First-principles data

Within DFT-r2SCAN, NiPt<sub>2</sub>CoSi<sub>4</sub> (#6) (in the CoPt<sub>2</sub>NiGe<sub>4</sub> lattice) is found to have a DOS within ~0.2 eV of E<sub>F</sub> of 0.342 states/eV per atom. Within DFT-PBEsol, Ti<sub>3</sub>SiO<sub>8</sub> (#10) ((001)-plane biaxial strain: -3.6%) is found to have a maximum distance from Ti to its first-shell neighbors of 2.012 Å and a lattice strain Δd/d<sub>0</sub> of the (001) planes of 3.969 %. Rb3NbO8 (I-42m) (on the lattice of K3NbO8) was studied in DFT-PBE (remark: doubtful), where its hole effective mass (harmonic mean over directions) equals 3.609 mₑ. MoWS<sub>2</sub>Se<sub>2</sub> (#187) ((0001)-plane biaxial strain: -1%) was studied in PET-OMAD-S+D3(BJ) (machine-learned potential), where its mean atomic volume equals 17.2 A^3/atom.